- Rh2In2Sn [P4/mbm]: HSE06 hybrid DFT calculated E_gap 0.00 eV
- SrFeCoSi2, thin film exposing the (100) face, about 12 Å thick, with Eu for the outermost Sr: GGA-PBEsol nearest-neighbor distance averaged over all atoms 2.388 angstrom, thickness between the outermost atoms 10.11 angstrom, minimum distance d_min from a substitution site to any atom in the rest of the slab 3.086 angstrom
- Cs2HfCl4Br2 [C2/m], (100) face, 19.1 Å film: TM calculated E_gap 3.84 eV
- Ta4CN [C2/m], (010) face, 4.6 Å film: HISS calculated E_gap 0.00 eV
- C14N2H6SeS [P1]: r²SCAN+D3(BJ) theoretical density 1.906 g/cc, nearest-neighbor distance averaged over all atoms 1.254 angstrom, S–neighbour distance averaged over the 2 closest atoms 1.744 angstrom, Se–neighbour distance averaged over the 2 closest atoms 1.889 angstrom
- TiRu3P2 [Pmc21], (010) face, 20.4 Å film: GGA-PBEsol surface energy per unit area 2.53 J m-2
- Nb5W4 [I4/mmm], (100) surface, 9.7 Å film: r²SCAN+SOC (remark: doubtful) density of states N(E) averaged over approximately E_F ± 0.2 eV 0.896 states/eV per atom
- HfTaNb2C4 [R3m], C-site B (next to 3 Hf and 3 Nb), 1 in 16: r2SCAN meta-GGA density of states N(E) averaged over approximately E_F ± 0.4 eV 0.300 states/eV per atom
- KLiMnCl6 [P312], neutral interstitial Cl, 27-atom cell: r2SCAN meta-GGA total spin magnetic moment of the cell 10 μB, largest local spin magnetic moment μ_spin 3.407 μB
- Yb2SnGe2 [P4/mbm]: HSE06 hybrid DFT density of states N(E) averaged over approximately E_F ± 0.4 eV 0.354 states/eV per atom
- Sr2CdO3 [P-3m1], (10-10) face, 6.1 Å film: SCAN+rVV10 (remark: doubtful: it includes the strain energy of another functional's geometry) surface energy per unit area 1.41 J m-2
- Pt5NiCu4 [P4/mmm], (110) face, 3.8 Å film: GGA-PBEsol magnetization M 0.16 Bohr magnetons per atom
- Pt2Co4NiAl7 [Pm]: GGA-PBEsol formation energy per atom -0.71 eV/atom
- KNa2GaH6 [Fm-3m]: GGA-PBEsol highest phonon frequency at q = 0 for the cell used in the calculation 1615 1/cm
- Hf2Sn [I4/mmm]: r²SCAN+rVV10 density of states N(E) averaged over approximately E_F ± 0.2 eV 0.465 states/eV per atom, average v_F 3.519 10⁵ m/s
- Ta2MoGe2Si4 [C2], (001) face, 6.6 Å film: r²SCAN+SOC (remark: doubtful: it includes the strain energy of another functional's geometry) surface energy per unit area 2.06 J m-2
- BaY3Ru, thin film exposing the (001) face, about 13 Å thick (on the ordered crystal's own axes), with La for the outermost Ba: r2SCAN meta-GGA magnetization M 0.22 Bohr magnetons per atom
- Y5CN4 [R-3m]: r2SCAN meta-GGA density of states N(E) averaged over approximately E_F ± 0.2 eV 0.217 states/eV per atom, Voigt–Reuss–Hill shear modulus 109.2 GPa, Hill Young's modulus E_H 266.9 GPa, elastic modulus C11 300.7 GPa, elastic modulus C12 96.39 GPa, elastic modulus C13 81.93 GPa
- KAgSe [P4/nmm], (100) face, 13.3 Å film: r2SCAN meta-GGA surface energy per unit area 0.39 J m-2
- Nb3Mo3PtAl [R3], neutral antisite Mo on the Nb sublattice, 32-atom cell, from the pure elements: r2SCAN meta-GGA ΔE_f 0.26 eV
- TiMoC2 [R-3m], (10-10) surface, 5.3 Å film: r2SCAN meta-GGA density of states N(E) averaged over approximately E_F ± 0.2 eV 0.490 states/eV per atom
- Ti3TaNb3C7 [R3m], C-site Cl (site 5 of 7), 14.3% Cl: PBEsol+DMFT maximum PM-phase persistent d-shell moment 0.109 μB, largest instantaneous d-shell moment m_inst 1.705 μB
- GaAlAsSb [Cm]: HSE03 density of states N(E) averaged over approximately E_F ± 0.2 eV 0.321 states/eV per atom, average v_F 10.37 10⁵ m/s
- VWIr2 [P4/mmm], neutral interstitial He, 32-atom cell, from the pure elements: r2SCAN meta-GGA ΔE_f 4.98 eV
- MgGa2S2Te2 [P1]: GGA-PBEsol cell volume per atom 26.6 Å³ per atom
- Hf6NO [R-3], N-site P, 1 in 4: r2SCAN meta-GGA density of states N(E) averaged over approximately E_F ± 0.4 eV 0.450 states/eV per atom
- TiGeO4 [C2/m], (100) surface, 4.7 Å film: HSE12s CBM depth below vacuum 3.70 eV
- La3AgO6 [P2/m], (110) face, 9.5 Å film: MACE-MPA-0 (machine-learned potential) surface energy per unit area 0.59 J m-2
- CV2 [Pbcn], (110) face, 3.5 Å film: HSEsol (remark: doubtful: it includes the strain energy of another functional's geometry) surface energy per unit area 3.07 J m-2
- cubic dizirconium carbide, (001) face, 7.0 Å film: GGA-PBEsol density of states N(E) averaged over approximately E_F ± 0.2 eV 0.752 states/eV per atom
- Ta4MoSSe9 [R3m], neutral antisite S on the Se sublattice (site 2 of 9), 45-atom cell: DFT-LDA density of states N(E) averaged over approximately E_F ± 0.4 eV 0.557 states/eV per atom
- Fe2Pd5 [C2/c], (001) face, 3.5 Å film: HISS electron work function 4.30 eV